Computed values

| Crystal | Symmetry | Method | Remark | Magnetic moment [μB per atom] |
|---|---|---|---|---|
| Cu2Al2Si | P-3m1, no. 164 | r²SCAN | - | 0.00 |
| GdPd7B2 | C222 | r²SCAN | the magnetic order is undecided | 0.00 |
| YMgB4 | Cmmm, no. 65 | r²SCAN | - | 0.00 |
| LuRuRhSn | F-43m | r²SCAN | - | 0.00 |
| MoO3 | P31m, no. 157 | r2SCAN+rVV10 | - | 0.00 |
| KLuO2 | R-3m, no. 166 | r²SCAN | - | 0.00 |
| Rb2Mn5Te6 | Imm2, no. 44 | PBE | - | 0.00 |
| FePd2Be3 | P4/mmm, no. 123 | r²SCAN | - | 0.38 |